Simulation summary

| Compound | Space group | Case | Functional | Work function φ [eV] |
|---|---|---|---|---|
| Zr<sub>3</sub>Ga<sub>2</sub> | #127 | (100) surface, 10.9 Å thick | PBE | 3.68 |